When tetragonal BaO₉Sr₂Ti₃ (P4/mmm) is calculated with LDA, the computed band gap is 1.78 eV.
When Sn2SiGe2 (R3m) is calculated with HSE06 (remark: doubtful), the computed band gap is 0.32 eV.
When orthorhombic Ag₂GeSiTe₄ (Fmm2) (+1% uniaxial strain along [001]) is calculated with HSE06, the computed band gap is 0.61 eV.
When AgBC4N4 (P-43m) (+0.8% biaxial strain in the (001) plane) is calculated with HSE06, the computed band gap is 6.04 eV.
We ran HSE06+D3 on orthorhombic carbon ditelluride (Pbcn) (+2.4% biaxial strain in the (001) plane, other dimensions held) and found that its computed band gap is 1.78 eV.
We ran OFR2 on Sc4SeSTe4 (Pm) and found that its computed band gap is 0.78 eV.
When hexagonal C₂MoNb (P6̄2m) is calculated with HSE06, the computed band gap is 0.00 eV.
We ran DD-r2SCANH on monoclinic C₁₂H₈AgN₅O₃ (C2) (at 3 GPa) and found that its computed band gap is 4.53 eV.
When trigonal Pb₂SrTe₃ (P3̄m1) is calculated with MN15-L, the computed band gap is 1.47 eV.
We ran AM05 on tetragonal GaNi₄Pt₄ (I4/mmm) and found that its computed band gap is 0.00 eV.
When triclinic Ga₂SeTe₃Zn (P1) (P1 order with 50% unlike pairs) is calculated with PBEsol+D3(BJ), the computed band gap is 1.00 eV.
We ran PBEsol on tetragonal In₅Ni (I4/mcm) and found that its computed band gap is 0.00 eV.
We ran PBEsol on tetragonal Au₅GeZn₄ (P4/mmm) (at 4 GPa) and found that its computed band gap is 0.00 eV.
We ran HSE12s on Sr4PbSeI2 (P2/m) and found that its computed band gap is 0.24 eV.
When triclinic Ir₁₂NiPt (P1̄) (on the lattice of NiPtCu12) is calculated with HSE06, the computed band gap is 0.00 eV.
When trigonal AgAu₃In₂Sn₃ (P3m1) is calculated with r2SCAN+rVV10, the computed band gap is 0.00 eV.